DFT results

At the r2SCAN level, a dilute Ru solute in Cu3Al (Pmmn) (remark: it replaces Cu; with a chemical potential of -0.07 eV for the replaced atom) shows a solution energy E_sol (elemental solute reference) of 0.04 eV.
At the r2SCAN level, chromium dissolved at low concentration in SrCu4Sn2 (I4/mcm) (remark: it replaces Cu; with a chemical potential of 0.0 eV for the replaced atom) shows a solution energy E_sol (elemental solute reference) of 0.63 eV.
According to r2SCAN, vanadium dissolved at low concentration in η-AuSn4 (Ccce) (remark: it replaces Au; with a chemical potential of -0.29 eV for the replaced atom) has a solution energy E_sol (elemental solute reference) of 0.27 eV.
At the r2SCAN level, vanadium dissolved at low concentration in SrPdIn4 (Cmcm) (remark: it replaces Pd; with a chemical potential of -1.14 eV for the replaced atom) shows a solution energy E_sol (elemental solute reference) of 1.09 eV.
According to r2SCAN+rVV10, dilute B on the Se site in 2H-niobium diselenide (remark: with a chemical potential of -0.72 eV for the replaced atom) has a solution energy E_sol (elemental solute reference) of 2.43 eV.
At the r2SCAN level, sulfur dissolved at low concentration in CoNi3Si4 (P2_1/m) (remark: it replaces Si; with a chemical potential of -0.31 eV for the replaced atom) shows a solution energy E_sol (elemental solute reference) of 0.44 eV.
According to r2SCAN, yttrium dissolved at low concentration in α-zirconium (remark: it replaces Zr) has a solution energy E_sol (elemental solute reference) of 0.30 eV, a dissolution energy at saturation of 0.30 eV, a ΔV of 6.5 Å³ per solute atom and an E_bind of the solute with its most strongly bound neighboring vacancy of 0.13 eV.
According to r2SCAN, a dilute Rh solute in theta-TaN (P-6m2) (remark: it replaces Ta; with a chemical potential of -1.59 eV for the replaced atom) has a solution energy E_sol (elemental solute reference) of 2.51 eV.
At the r2SCAN level, a dilute Ga solute in C40 VSi2 (P6422) (remark: it replaces Si; with a chemical potential of -0.29 eV for the replaced atom) shows a solution energy E_sol (elemental solute reference) of 0.30 eV.
According to r2SCAN, tellurium dissolved at low concentration in tungsten (remark: it replaces W) has a solution energy E_sol (elemental solute reference) of 3.07 eV, a dissolution energy at saturation of 3.25 eV, a ΔV of 3.4 Å³ per solute atom and an E_bind of the solute with its most strongly bound neighboring vacancy of 1.12 eV.
At the r2SCAN level, dilute Nb on the Mo site in tetragonal dimolybdenum nitride (remark: with a chemical potential of 0.0 eV for the replaced atom) shows a solution energy E_sol (elemental solute reference) of -1.19 eV.
At the r2SCAN level, barium dissolved at low concentration in Pt5InP (P4/mmm) (remark: it replaces In; with a chemical potential of -2.02 eV for the replaced atom) shows a solution energy E_sol (elemental solute reference) of -0.13 eV.